Computed values

Compound & Space group & Method & Partial DOS of Ti 3d states at E$_{F}$ per eV and Ti atom & Partial DOS of Rh 4d states at E$_{F}$ per eV and Rh atom & Partial DOS of N 2p states at E$_{F}$ per eV and N atom \\
\hline
Ti4RhN2 & Cmcm & r2SCAN & 0.57 & 0.33 & 0.052 \\